* Ba2HI2F (space group P-4m2): r2SCAN+rVV10 basal-plane hole effective mass 2.1 m0, hole mass parallel to the c-axis 1.3 m0
* RbMnAlTe3 (space group Cmcm): r2SCAN+rVV10 m*h,a 0.22 m0, effective hole mass parallel to b 5.5 m0
* C10H9NO5S (space group P-1): r2SCAN+rVV10 hole effective mass mh* at 2° from [010] 9.0 m0, mh* at 12° from [10−1] 46 m0
* SrIn2Se2S2 (space group Cccm): r2SCAN+rVV10 hole mass parallel to the c-axis 0.49 m0, effective hole mass parallel to b 1.6 m0, m*h,a 1.8 m0
* C4H3NO3 (space group P21/c): r2SCAN+rVV10 hole mass 4° off the a-axis 2.0 m0, valence-band hole effective mass at an angle of 4° to the reciprocal axis c* 4.7 m0, effective hole mass parallel to b 8.3 m0
* KNaIrCl6 (space group P-31c): r2SCAN+rVV10 basal-plane hole effective mass 7.8 m0, hole mass parallel to the c-axis 33 m0
* C17H14N2O2 (space group P-1): r2SCAN+rVV10 mh* at 10° from [1−1−1] 6.8 m0, mh* at 4° from [01−1] 22 m0, m* of holes at 18° from the normal to (100) 50 m0
* RbTlNbBr6 (space group C2/c): r2SCAN+rVV10 m*h,a 2.2 m0, effective hole mass parallel to b 11 m0, hole mass parallel to the c-axis 33 m0